Calculated properties

Compound; System; Functional; Remark; ¹⁷O quadrupolar coupling constant C_Q [MHz]
amorphous Ga-Zn-O with Ga:Zn = 1:1; "O atom (bonded to 2 Ga and 2 Zn; 2.60 Å from the defect) at an O vacancy (charge +2; the missing O was bonded to 2 Ga and 2 Zn; nearest metals Ga at 2.2 Å, Zn at 2.4 Å, Zn at 2.5 Å, Ga at 2.6 Å and Ga at 3.2 Å)"; LAK on r²SCAN geometries; "such values missed their lab check; a learned potential made the glass"; 2.68
amorphous In-Ga-Zn-O (In:Ga:Zn = 1:4:1); O atom (bonded to 3 Ga at 1.81 to 1.97 Å), defect-free quenched configuration #3; HSE06 on r²SCAN geometries; "such values missed their lab check; a learned potential made the glass"; 3.71